{"formula": "La8AsP3Sb4", "sg": "I4/mmm, #139", "xc": "HSE06", "heat of formation [eV atom⁻¹]": -1.58}
{"formula": "Cs2TiCl2Br4", "sg": "I4/mmm", "xc": "PBEsol", "heat of formation [eV atom⁻¹]": -1.76}
{"formula": "Zr2Rh4NiIr", "sg": "Cmmm", "xc": "MACE-MPA-0 (machine-learned potential)", "heat of formation [eV atom⁻¹]": -0.67}
{"formula": "BeCd2Se2Te", "sg": "P3m1, #156", "xc": "MACE-MPA-0 (machine-learned potential)", "heat of formation [eV atom⁻¹]": -0.55}